Simulation summary

crystal; symmetry; theory; remark; result
Fm-3m Rh(110) on Im-3 CoSb3(110); -; r2SCAN+rVV10; -; shortest distance across 2.47 Å
tetragonal zinc cyanamide (110) deposited on cubic strontium titanate (110); -; r2SCAN+rVV10 with HSE06 band edges; -; "valence offset (film less substrate) 1.07 eV; conduction offset (film less substrate) 2.65 eV"
Pa-3 RuSe2(100) on Fm-3m PbSe(100); -; r2SCAN+rVV10; -; "work of separation 1.00 J/m²; shortest distance across 2.59 Å; interface dipole 0.984 eV"
α-Pt2Si(100)/tetragonal CZTSe(100) junction; -; r2SCAN+rVV10; this method failed a lab check: work of separation; work of separation 1.39 J/m²
Sm on CdTe(110); -; r²SCAN; -; interface energy -1.85 J/m²
Rh(111) on LaInO3(100) (orthorhombic perovskite structure); -; r2SCAN+rVV10; -; spacing 1.64 Å
GaMg2Li; Fm-3m, #225; r²SCAN; -; bulk modulus 45 GPa
L10 platinum manganese (001)/cubic zinc gallate (100) junction; -; r2SCAN+rVV10; -; "shortest distance across 1.89 Å; interface dipole -1.43 eV"
hexagonal indium nitride (0001)B deposited on monoclinic vanadium pentoxide (001), coincidence cell 2; -; r2SCAN+rVV10 with HSE06 band edges; -; "valence offset (film less substrate) 2.08 eV; conduction offset (film less substrate) -0.0700 eV"
α-Al(111)/orthorhombic antiperovskite Ba3GeO(010) contact; -; r2SCAN+rVV10 with HSE06 band edges; this method failed a lab check: a barrier's change between two metals on one substrate; "electron barrier 0.565 eV; hole barrier 0.0149 eV"
hexagonal praseodymium(0001)/tetragonal strontium tungstate (101) junction; -; r2SCAN+rVV10; -; "shortest distance across 2.31 Å; interface dipole 1.93 eV"
hexagonal titanium(10-11)/trigonal InSiTe3(0001) junction; -; r2SCAN+rVV10; this method failed a lab check: work of separation; work of separation 2.41 J/m²